Computed values

When the gas-phase dissociative ionization e⁻ + MoO2Cl2 → MoOCl2⁺ + O + 2 e⁻ is calculated with CCSD(T)//ωB97X-D3(BJ) (remark: not checked against measurements; some of this molecule's thresholds have a large triples correction), the E_th (thermochemical, 0 K) is 15.37 eV.
When the reaction Zr(NMe2)4 → ZrC8H24N4(H)* (in which the surface's O-H bond parts, with what it took from the surface in brackets; Zr(NMe2)4 = tetrakis(dimethylamido)zirconium) on a-HfO2 (6.7 OH/nm²) (surface cell area 1.19 nm², p = 10 Pa) is calculated with transition-state theory on ωB97M-V//r2SCAN+rVV10 (remark: r2SCAN+rVV10 missed its lab check on sticking probabilities; from a constrained structure, not a true saddle; one patch of a glass that a learned potential made; with estimated vibrations), the lg(k_rev/s⁻¹), T = 250 °C is 6.8 and the log10 of the forward rate per site in s⁻¹ at 250 °C, ignoring the reverse reaction is 4.1.
When RhHg2 (space group P4/mmm) is calculated with RPBE + Boltzmann transport with electron-phonon scattering (remark: the same calculation in r2SCAN missed its lab check), the phonon-limited electrical resistivity along a at 295 K is 4.91 uOhm cm, the c-axis phonon-limited resistivity at 295 K is 8.60 uOhm cm, the phonon-limited ρ (295 K, from direction-averaged σ) is 5.73 uOhm cm and the electron mean free path at 295 K, ρλ/ρ_ph is 28.4 nm.
When (Mg, Si)-codoped w-AlN with Mg on 25% and Si on 25% of cation sites (0 GPa, Al24Mg12Si12N48 quasirandom supercell, single configuration, one polar domain) is calculated with PBEsol (remark: the same calculation in r2SCAN+rVV10 missed its lab check), the piezoelectric coefficient d33 is 6.8 pm/V, the piezoelectric coefficient d31 is -2.8 pm/V, the piezoelectric coefficient d15 is -3.1 pm/V and the d33,f (clamped film, along c) is 4.96 pm/V.
We ran r2SCAN+rVV10 on a surface Zn atom (bonded to 3 O, and to Cl of the adsorbate; 3.3 Å below the adsorbate-free surface's top heavy atom) beside reacted GaCl3 (split into Cl2Ga (on O) and Cl (on Zn)) on a-InGaZnO4 (6.9 OH/nm²) (θ = 0.86 nm⁻²) (remark: one small patch, and a learned potential made the glass; the surface is metastable, as it has a lower form; other products may be lower) and found that its distance from Zn to its nearest bonded O neighbour is 1.89 Å, its length of the longest zinc–oxygen bond is 2.13 Å and its Zn–Cl bond length to the adsorbate is 2.28 Å.
When free-standing 2H-phase MoSe2 monolayer with one Se atom replaced by CN is calculated with rev-vdW-DF2 (remark: a lower bound, as the guest's own compounds aren't counted; not checked against measurements), the zero-charge formation energy under molybdenum-rich conditions, with carbon from graphite and nitrogen from N2 gas is 2.16 eV and the zero-charge formation energy under selenium-rich conditions, with carbon from graphite and nitrogen from N2 gas is 3.08 eV.
We ran rev-vdW-DF2 on the elementary step RuO4* → RuO3* + O* on NH-covered Ru(0001) with 5.9 preadsorbed NH per nm² (lateral cell area: 1.02 nm²) and found that its length of the breaking Ru-O bond in the transition state is 2.26 Å, its rigid-slab imaginary frequency at the first-order saddle point, given as a positive number is 22 cm^-1, its net adsorbate charge at the transition state from Bader analysis is -2.18 e and its ΔZPE‡ (forward) is -0.01 eV.
When Zn(C2H5)(hfac)* → Zn(C2H5)* + hfac* on the Rh(111) surface (hfac: hexafluoroacetylacetonate) is calculated with r2SCAN+rVV10//rev-vdW-DF2 (remark: this method puts whole depositions too far uphill; the slab's lower magnetic state isn't used), the energy change of the surface reaction, each species adsorbed on its own is 0.26 eV.
When the reaction C2H4(g) → C2H4* (addition to dangling bonds; one C atom bonds to each site) at the two atoms of one dimer (bare Si and bare Si) on clean Si(001)-2×1 (2.36 nm² cell) is calculated with r2SCAN+rVV10 (remark: this method missed its lab check on barriers), the activation barrier relative to the adsorbed state is 0.07 eV, the relative energy of the transition state (zero = separated reactants) is -0.79 eV and the reverse activation energy is 1.56 eV.
When the transition state of the gas-phase reaction CoCp(CO)2 + C6H5OH → Co(OC6H5)(CO)2 + CpH (triplet path; second reactant: a molecular model of a phenolic hydroxyl; surface modeled: an oxidised carbon mask, or a resist) is calculated with ωB97X-D3(BJ), the length of the Co-C bond being cleaved is 2.21 Å, the Mayer bond index of the breaking Co···C bond is 0.71, the length of the H-O bond being cleaved is 1.38 Å, the Mayer bond index of the breaking H···O bond is 0.27, the r(Co–O) for the bond being formed is 2.01 Å and the Mayer bond order (MBO) of the Co–O bond being formed is 0.40.
We ran r2SCAN + Boltzmann transport with a constant mean free path on Pd7Se2 (space group P21/c) (r2SCAN-optimized geometry with lattice parameters b < a < c) (remark: this method missed its lab check; the mean Hall coefficient's sign depends on the scattering that is assumed; the bands' parts of the mean Hall coefficient nearly cancel, so unequal scattering could change even its sign) and found that its low-field ordinary Hall constant at 295 K, averaged over field directions (positive if hole-like) is -0.453 ×10⁻¹⁰ m³/C.
We ran r2SCAN on ordered Si-for-Al substitution (1 per 8 Al sites) in aluminum nitride (AlN) (space group P63mc) (wurtzite, charge-neutral Al7SiN8 supercell, space group P3m1, (10-10)[-12-10] shear, other stress components relaxed) and found that its Cauchy shear stress at 1.4% shear strain is 1.69 GPa, its Cauchy shear stress at 3.5% shear strain is 4.19 GPa, its Cauchy shear stress at 7% shear strain is 8.07 GPa, its Cauchy shear stress at 10.5% shear strain is 11.5 GPa, its Cauchy shear stress at 14% shear strain is 14.3 GPa and its Cauchy shear stress at 17.5% shear strain is 16.6 GPa.